{"compound": "Ba2MgGa2As4", "space_group": "C2/m, No. 12", "method": "PBEsol", "density of states within about 0.4 eV of the Fermi energy [states/eV per atom]": 0.190}
{"compound": "CdVO3", "space_group": "Pnma", "system": "(100) surface, 21.4 Å film", "method": "r2SCAN", "total magnetic moment per atom [μB/atom]": 0.2}